Computed values

[DFT (r2SCAN)] B at the (21-31) twin boundary in hcp Ru, substituting for Ru 1.3 Å from the boundary plane, one solute atom per 0.93 nm² (remark: this method missed its lab check): energy change on moving the solute from an interstitial site in bulk Ru to the segregation site = -0.96 eV